At the DFT (PBEsol) level, BrFNa2 (P4/mmm, no. 123) (remark: doubtful: the cell and its end members may not have kept one structure) shows a mixing energy relative to NaF and NaBr in the Fm-3m structure of 205.3 meV atom⁻¹. According to DFT (LDA), BrF3Na4 (Pm-3m, no. 221) (remark: doubtful: it includes the strain energy of another functional's geometry) has a mixing energy relative to NaF and NaBr in the Fm-3m structure of 232.1 meV atom⁻¹.